DFT results

* N2H4* → NH2NH* + H* on Mo(321) already carrying 2.7 × 10¹⁴ CH2CHCH2/cm², supercell area of 1.11 nm²: harmonic transition-state theory on r2SCAN+rVV10//rev-vdW-DF2 (remark: the same calculation in rev-vdW-DF2 missed its lab check on clean surfaces' barriers; any barrier to entering the layer is left out) log10 of the reaction probability per collision from the gas (300 °C, if the layer doesn't block it) 0.0
* the reaction CH3CH2OH* → CH3CH2O* + H* on Ir(111) precovered with 2.9 PF3 per nm², 1.03 nm² cell: harmonic transition-state theory on r2SCAN+rVV10//rev-vdW-DF2 (remark: the same calculation in rev-vdW-DF2 missed its lab check on clean surfaces' barriers; any barrier to entering the layer is left out) log10 of the reaction probability per collision from the gas (300 °C, if the layer doesn't block it) -0.6
* the reaction (CH3)3CNH2* → CH3C(CH2)(CH3)NH2* + H* on Rh(111) precovered with 6.0 Cl per nm², 1.01 nm² cell: harmonic transition-state theory on RPBE//rev-vdW-DF2 (remark: the barrier may be too high, as the path starts above the reactants' lowest state; any barrier to entering the layer is left out; may be too fast, as any rise to the separated fragments isn't counted) log10 of the reaction probability per collision from the gas (300 °C, if the layer doesn't block it) -16.1
* dissociation of adsorbed SiHCl3 into adsorbed SiCl3 and H on F-covered, Si-terminated tetragonal MoSi2(112) (14.5 F nm⁻²), supercell area of 1.24 nm²: harmonic transition-state theory on RPBE//rev-vdW-DF2 (remark: the layer has a lower arrangement that the search missed; the surface itself rearranges; the layer rearranges into a higher form than its reference, and a lower one may exist; may include a further rebuilding of the surface; may be too fast, as any rise to the separated fragments isn't counted) log10 of the reaction probability per collision from the gas (300 °C, if the layer doesn't block it) -26.7
* HCl* → Cl* + H* on Al-terminated RuAl(100) with 5.6 Cl/nm² preadsorbed, supercell area of 1.07 nm²: harmonic transition-state theory on r2SCAN+rVV10//rev-vdW-DF2 (remark: the same calculation in rev-vdW-DF2 missed its lab check on clean surfaces' barriers; the search may have missed a lower arrangement of the layer; any barrier to entering the layer is left out) log10 of the reaction probability per collision from the gas (300 °C, if the layer doesn't block it) 0.0
* cleavage of SiH3CH3* into SiH2CH3* + H* on a CoSi2(111) slab terminated by Si and pre-covered by 3.6 CO per nm², supercell area of 1.12 nm²: harmonic transition-state theory on optB88-vdW//rev-vdW-DF2 (remark: the same calculation in rev-vdW-DF2 missed its lab check on clean surfaces' barriers; any barrier to entering the layer is left out) log10 of the reaction probability per collision from the gas (300 °C, if the layer doesn't block it) -4.8
* SiI2(ads) → SiI(ads) + I(ads) on NbSi2(10-12) (Si termination, Si precoverage 15.6 nm⁻²), supercell area of 1.53 nm²: harmonic transition-state theory on rev-vdW-DF2 (remark: this method missed its lab check on clean surfaces' barriers; the layer has a lower arrangement that the search missed; the surface itself rearranges; the layer is metastable) log10 of the reaction probability per collision from the gas (300 °C) 0.0
* reaction Ni(iPr-dad)2* → Ni(CH3CH(CH3)NCHCHNC(CH3)CH3)(iPr-dad)* + H* on Ni/Si-terminated NiSi(111) precovered with 1.3 N(CH3)2 per nm², 1.54 nm² cell, iPr-dad: 1,4-diisopropyl-1,4-diazabutadiene: harmonic transition-state theory on optB88-vdW//rev-vdW-DF2 (remark: the same calculation in rev-vdW-DF2 missed its lab check on clean surfaces' barriers; any barrier to entering the layer is left out; may be too fast, as any rise to the separated fragments isn't counted) log10 of the reaction probability per collision from the gas (300 °C, if the layer doesn't block it) 0.0
* reaction Ru(cod)(CO)3* → Ru(CO)3* + cod* on Ru(0001) precovered with 7.5 O per nm², 1.59 nm² cell, cod: 1,5-cyclooctadiene: harmonic transition-state theory on RPBE//rev-vdW-DF2 (remark: the barrier may be far too high, as the path may not begin at the reactant's lowest pose; only an estimate, as no saddle converged; may be too fast, as any rise to the separated fragments isn't counted) log10 of the reaction probability per collision from the gas (300 °C, if the layer doesn't block it) -11.3
* the reaction SiHI3* → SiI3* + H* on Si-terminated HfSi(210) (axes b < c < a): harmonic transition-state theory on RPBE//rev-vdW-DF2 (remark: it probably has a faster way to split; only an estimate, as no saddle converged; further bonds break past the saddle) log10 of the reaction probability per collision from the gas (300 °C) -3.2
* the reaction AlCl3* → AlCl2* + Cl* on Al/Co-terminated CoAl(110) precovered with 6.6 Cl per nm², 0.91 nm² cell: harmonic transition-state theory on rev-vdW-DF2 (remark: this method missed its lab check on clean surfaces' barriers; the saddle has no imaginary mode on a rigid slab; the layer rearranges into a higher form than its reference, and a lower one may exist; any barrier to entering the layer is left out; may be too fast, as any rise to the separated fragments isn't counted) log10 of the reaction probability per collision from the gas (300 °C, if the layer doesn't block it) -3.0
* the reaction SiH3CH3* → CH3* + SiH3* on Si-terminated TaSi2(10-12) precovered with 3.9 N(CH3)2 per nm², 1.53 nm² cell: harmonic transition-state theory on RPBE//rev-vdW-DF2 (remark: the layer rearranges into a higher form than its reference, and a lower one may exist; only an estimate, as no saddle converged) log10 of the reaction probability per collision from the gas (300 °C, if the layer doesn't block it) -36.4
* SiH3Cl(ads) → SiH2Cl(ads) + H(ads) over O-precovered (13.4 per nm²) Ru/Si-terminated RuSi(110) of the CsCl type, supercell area of 0.97 nm²: harmonic transition-state theory on rev-vdW-DF2 (remark: this method missed its lab check on clean surfaces' barriers; the layer has a lower arrangement that the search missed; the surface itself rearranges; counts from the reactant's rearranged layer; may include a further rebuilding of the surface; may be too fast, as any rise to the separated fragments isn't counted) log10 of the reaction probability per collision from the gas (300 °C, if the layer doesn't block it) -15.2
* splitting of surface-bound AlCl3 into surface-bound AlCl2 and Cl on the Al/Ir-terminated (110) face of IrAl already carrying 15.6 adsorbed iridium atoms per square nanometer, supercell area of 1.02 nm²: harmonic transition-state theory on optB88-vdW//rev-vdW-DF2 (remark: the same calculation in rev-vdW-DF2 missed its lab check on clean surfaces' barriers; may be too fast, as any rise to the separated fragments isn't counted) log10 of the reaction probability per collision from the gas (300 °C) 0.0
* reaction Cu(Me-amd)* → Cu* + Me-amd* on Al-terminated θ-CuAl2(001) precovered with 21.9 Cu per nm², 1.46 nm² cell, Me-amd: N,N'-dimethylacetamidinate: harmonic transition-state theory on rev-vdW-DF2 (remark: this method missed its lab check on clean surfaces' barriers; the layer has a lower arrangement that the search missed; the barrier may be too high, as the path starts above the reactants' lowest state; the surface itself rearranges; counts from the reactant's rearranged layer; the top may be too high, as its layer is in a higher form than the reactant's; the layer is metastable; may be too fast, as any rise to the separated fragments isn't counted) log10 of the reaction probability per collision from the gas (300 °C) 0.0
* reaction Ni(CO)4* → Ni(CO)3* + CO* on Ni-terminated δ-Ni2Si(100) (axes b < a < c) precovered with 13.4 Si per nm², supercell area of 1.05 nm²: harmonic transition-state theory on RPBE//rev-vdW-DF2 (remark: may be too fast, as any rise to the separated fragments isn't counted) log10 of the reaction probability per collision from the gas (300 °C) -12.9
* surface step Co(CH2CHCH2)(CO)3(ads) → Co(CO)3(ads) + CH2CHCH2(ads) on Co/Si-terminated CoSi(100) with a preadsorbed CH3 coverage of 5.1 nm⁻², supercell area of 1.56 nm²: harmonic transition-state theory on RPBE//rev-vdW-DF2 (remark: the barrier may be too high, as the path starts above the reactants' lowest state; may be too fast, as any rise to the separated fragments isn't counted) log10 of the reaction probability per collision from the gas (300 °C, if the layer doesn't block it) -30.9
* reaction Si2Cl6* → SiCl2SiCl3* + Cl* on Si-terminated PtSi(011) (axes b < a < c) precovered with 3.8 CH3 per nm², supercell area of 1.58 nm²: harmonic transition-state theory on RPBE//rev-vdW-DF2 (remark: DFT didn't follow the whole path; may be too fast, as any rise to the separated fragments isn't counted) log10 of the reaction probability per collision from the gas (300 °C, if the layer doesn't block it) -17.9
* SiH2I2* → SiHI2* + H* on I-precovered, Si-terminated Mo3Si(110) (5.9 I/nm²), supercell area of 1.35 nm²: harmonic transition-state theory on optB88-vdW//rev-vdW-DF2 (remark: the same calculation in rev-vdW-DF2 missed its lab check on clean surfaces' barriers; the layer rearranges into a higher form than its reference, and a lower one may exist; any barrier to entering the layer is left out) log10 of the reaction probability per collision from the gas (300 °C, if the layer doesn't block it) -10.6
* reaction Si2H6* → 2 SiH3* on Si-terminated C54-TiSi2(111) precovered with 15.4 F per nm², supercell area of 1.36 nm²: harmonic transition-state theory on rev-vdW-DF2 (remark: this method missed its lab check on clean surfaces' barriers; the layer has a lower arrangement that the search missed; the surface itself rearranges; counts from the reactant's rearranged layer; the top may be too high, as its layer is in a higher form than the reactant's; may include a further rebuilding of the surface; only an estimate, as no saddle converged) log10 of the reaction probability per collision from the gas (300 °C, if the layer doesn't block it) -26.2